Simulation summary

AlGaSb2 (space group P3m1), -0.5% (10-10) biaxial strain | LDA | calculated band gap 0.36 eV
TiZrBa2O6 (space group P4/mmm), under +1.2% shear between [100] and [001] | PBEsol | energy relative to the unstrained cell 0.621 meV/atom | shear stress 1.212 GPa
Mo3W4 (space group Fmm2) | PET-OMAD-S (machine-learned potential) | lowest optical phonon at the zone centre (negative if imaginary) 54.20 cm⁻¹
NiCo2Si6 (space group P-3m1), -1.2% (0001) biaxial strain | SevenNet-0 (machine-learned potential) | volume 12.9 Å³ per atom
ZrHfN2 (space group P-6m2) | PBEsol | bulk modulus 275 GPa
Zr2SSe2Te, sheet | optB86b-vdW (remark: doubtful) | density of states within about 0.2 eV of the Fermi level 0.101 states/eV per atom
VLiI4, sheet | LDA (remark: not the ground state) | largest spin moment on one atom 1.796 μB
Al2In4B2Sb3As5 (space group C2) | PBEsol | energy relative to the Amm2 order -1.596 meV/atom